{"formula": "m-ZrO2 (-111) slab in vacuum (P21/c, 6 cation layers)", "case": "with 2 H2O taken up on each face, doped with 1 Si for Zr per 44 Å² cell, dopants in the outermost cation layer", "xc": "r2SCAN+rVV10", "remark": "this method missed its lab check; includes a lasting rearrangement of the host", "segregation energy from the film's middle (negative if favorable) [eV per Si]": -1.335}